Calculated properties

compound & symmetry & case & method & remark & result \\
\hline
SiO$_{2}$(101) (α-cristobalite, 4.9 single silanols/nm²) & - & band of the C-C stretch of CH3 bonded to C (the 3rd highest in wavenumber of 3 such; 2 modes per cell) at the reacting site after the step O-H* + Mo(NtBu)2(NMe2)2 → O-Mo(NtBu)2(NMe2)* + HNMe2, 1.6 nm² cell & GGA-PBEsol & such values missed their lab check in r2SCAN+rVV10; the product may have lower forms & harmonic freq. (intensity-weighted avg.) 803 cm^-1 \\
hydrogen-terminated silicon (100)-(2×1) with one hydrogen atom at each end of every dimer & - & band of the rock of CH3 bonded to C (mixed with the bend of CH bonded to two C and Hf; the higher in wavenumber of 2 such; 2 modes per cell) at the reacting site after the step Si-H* + Hf(MeCp)2Me(OMe) → Si-Hf(MeCp)2(OMe)* + CH4, 1.2 nm² cell & r2SCAN+rVV10 & the product may have lower forms & harmonic freq. (intensity-weighted avg.) 1043 cm^-1; harmonic vibrational frequency upon H-to-D isotopic substitution 862 cm^-1 \\
cubic diamond (carbon) & - & C-Ge pair (C$_\text{i}$–Ge$_\text{C}$), charge +1, C1 but nearly Cs symmetry, local vibrational mode: the 3rd highest of 3 found about its light atoms, mostly of atoms other than the defect's C & PBEsol at r2SCAN's lattice & - & harmonic wavenumber 1471 cm^-1 \\
clean Ru(0001) surface & - & band of the torsion of CH3 bonded to three Ru (one mode per cell) at the reacting site after the step AlMe2(OiPr) → AlMe(OiPr)* + Me*, 1.0 nm² cell & r2SCAN+rVV10 & such values missed their lab check in r2SCAN+rVV10; the product may have lower forms & harmonic wavenumber 482 cm^-1; harmonic vibrational frequency upon H-to-D isotopic substitution 343 cm^-1 \\
amorphous InGaZnO$_{4}$ with a surface OH density of 6.9 nm⁻² & - & gain peak (mostly the umbrella of CH3 bonded to Al) in the infrared difference spectrum (after less before, reacting groups only, field normal to the surface, 20 cm-1 line width) of the step O-H* + AlMe3 → O-AlMe2* + CH4, 1.2 nm² cell & r2SCAN+rVV10 & such values missed their lab check in r2SCAN+rVV10; one small patch, and a learned potential made the glass; the product may have lower forms & harmonic wavenumber 1202 cm^-1 \\
ZB gallium arsenide & - & C-As pair (C$_\text{As}$–As$_\text{Ga}$), charge 0, C3v symmetry, local vibrational mode: the 2nd highest of 2 & RPBE at r2SCAN's lattice & - & ω$_{harm}$ (64-site cell, 1 k-point) 454 cm^-1 \\
amorphous HfO2 with 6.7 OH per nm² & - & band of the bend of OH bonded to two Hf (the 3rd highest in wavenumber of 5 such; one mode per cell) at the reacting site before the step O-HfCl3* + H2O → O-HfCl2(OH)* + HCl (earlier: HfCl4 binds at O-H and loses Cl as HCl), 1.2 nm² cell & r2SCAN+rVV10 & such values missed their lab check in r2SCAN+rVV10; one small patch, and a learned potential made the glass & harmonic wavenumber 881 cm^-1; harmonic vibrational frequency upon H-to-D isotopic substitution 676 cm^-1 \\
clean Rh(111) surface & - & band of the bend of CH bonded to two C and Rh (the 5th highest in wavenumber of 6 such; 2 modes per cell) at the reacting site before the step C5H5* + H* → CpH (earlier: CpH dissociates at a bond to H), 1.0 nm² cell & rev-vdW-DF2 & such values missed their lab check in r2SCAN+rVV10 & harmonic freq. (intensity-weighted avg.) 874 cm^-1 \\
β-Si3N4(0001) with 6.0 NH2 and 6.0 NH per nm² & - & band of the scissor of NH2 bonded to Si (3 modes per cell) at the reacting site before the step N-H* + RuCp2 → N-Ru(C5H5)* + CpH, 1.5 nm² cell & GGA-PBEsol & such values missed their lab check in r2SCAN+rVV10 & harmonic freq. (intensity-weighted avg.) 1442 cm^-1 \\
clean Ir(111) surface & - & band of the Mo-O stretch of O bonded to Mo (one mode per cell) at the reacting site after the step MoO2Cl* → MoO2* + Cl* (earlier: MoO2Cl2 dissociates at its bond to Cl), 1.0 nm² cell & GGA-PBEsol & such values missed their lab check in r2SCAN+rVV10; the product may have lower forms & harmonic wavenumber 965 cm^-1 \\
clean Co(0001) surface & - & band of the bend of CH bonded to two C and Co (mixed with the bend of CH bonded to two C; the 2nd highest in wavenumber of 3 such; 2 modes per cell) at the reacting site after the step aniline → NHPh* + H* (aniline dissociates at a bond to H), 0.8 nm² cell & GGA-PBEsol & such values missed their lab check in r2SCAN+rVV10; the product may have lower forms & harmonic freq. (intensity-weighted avg.) 1059 cm^-1 \\
wurtzite gallium nitride & P6$_{3}$mc, #186 & F-Ca pair (F$_\text{i}$–Ca$_\text{Ga}$), charge -1, C1 symmetry, local vibrational mode: the 3rd highest of 9, mostly of atoms other than the defect's F & r²SCAN & may lie within the host's longitudinal optical band & harmonic wavenumber 755 cm^-1 \\
romarchite (tin monoxide) & - & N-In pair (N$_\text{O}$–In$_\text{Sn}$), charge -1, Cs symmetry, local vibrational mode: the 2nd highest of 2, mainly a stretch of Sn-N & RPBE at r2SCAN's lattice & its lab check passed, but had no case like this; may lie within the host's longitudinal optical band & harmonic wavenumber 543 cm^-1 \\
α-alumina & R-3c, #167 & Y-C pair (Y$_\text{Al}$–C$_\text{Al}$), charge -1, C1 symmetry, local vibrational mode: the highest of 2 found about its light atoms & PBEsol at r2SCAN's lattice & its lab check passed, but had no case like this; the structure may be metastable in r2SCAN & harmonic wavenumber 981 cm^-1 \\
zincblende indium phosphide & F-43m, #216 & vacancy-N pair (Va$_\text{P}$–N$_\text{P}$), charge -1, C1 symmetry, local vibrational mode: the highest of 3 & r²SCAN & - & harmonic wavenumber 456 cm^-1; ω$_{harm}$ (64-site cell, 1 k-point) 471 cm^-1; harmonic LVM frequency (defect nitrogen as ¹⁵N instead of ¹⁴N) 442 cm^-1 \\
zincblende ZnS(110) surface with one H$_{2}$S adsorbed per surface Zn atom and 1/3 of the molecules dissociated to SH + H & - & band of the less bonded S-H stretch of hydrogen-bonded SH2 bonded to Zn (the higher in wavenumber of 2 such; one mode per cell) at the reacting site after the step S-H* + SiMe3(NMe2) → S-SiMe3* + HNMe2, 1.2 nm² cell & rev-vdW-DF2 & the product may have lower forms & harmonic wavenumber 2378 cm^-1 \\
bare Mo(110) & - & band of the rock of CH2 bonded to C and two Mo (mixed with the twist of CH2 bonded to C and two Mo; one mode per cell) at the reacting site after the step Et* → CH2=CH2* + H* (earlier: Et is adsorbed alone), 1.1 nm² cell & GGA-PBEsol & such values missed their lab check in r2SCAN+rVV10; the product may have lower forms & harmonic wavenumber 585 cm^-1 \\
clean (-111) facet of m-ZrO$_{2}$ & - & band of the antisymmetric C-H stretch of CH3 bonded to Si (6 modes per cell) at the reacting site after the step SiMe3(NMe2) → SiMe3* + NMe2*, 1.3 nm² cell & r2SCAN+rVV10 & such values missed their lab check in r2SCAN+rVV10; the product may have lower forms & harmonic freq. (intensity-weighted avg.) 3087 cm^-1; Morse-estimated fundamental ν$_{01}$ 2958 cm^-1; harmonic vibrational frequency upon H-to-D isotopic substitution 2282 cm^-1 \\
zincblende aluminum arsenide & F-43m, #216 & O-O pair (O$_\text{As}$–O$_\text{As}$), charge +2, C2v symmetry, local vibrational mode: the 8th highest of 10 found about its light atoms, in a phonon gap & r²SCAN & its lab check passed, but had no case like this; further local modes may be missing & harmonic wavenumber 248 cm^-1; ω$_{harm}$ (¹⁸O substituted for ¹⁶O at both defect O atoms) 246 cm^-1 \\
OH-terminated 4H-SiC(0001) (one OH per surface Si atom) & - & band of the antisymmetric deformation of CH3 bonded to N (mixed with the umbrella of CH3 bonded to N; 12 modes per cell) at the reacting site after the step O-H* + Hf(NMe2)4 → O-Hf(NMe2)3* + HNMe2, 1.0 nm² cell & r2SCAN+rVV10 & an idealized termination; the product may have lower forms & harmonic freq. (intensity-weighted avg.) 1493 cm^-1; harmonic vibrational frequency upon H-to-D isotopic substitution 1073 cm^-1 \\
zircon-type hafnium silicate & - & Si-P pair (Si$_\text{Hf}$–P$_\text{Si}$), charge +1, Cs symmetry, local vibrational mode: the highest of 2 & RPBE at r2SCAN's lattice & its lab check passed, but had no case like this; the structure may be metastable in r2SCAN; may lie within the host's longitudinal optical band & harmonic wavenumber 1152 cm^-1 \\
wurtzite ZnO & P63mc & Mg on Zn's site next to Si on Zn's site, charge +2, Cs symmetry, local vibrational mode: the 9th highest of 9 found about its light atoms, in a phonon gap & r²SCAN & its lab check passed, but had no case like this; further local modes may be missing & harmonic wavenumber 292 cm^-1; harmonic frequency with ²⁶Mg replacing ²⁴Mg at the defect's Mg site 290 cm^-1 \\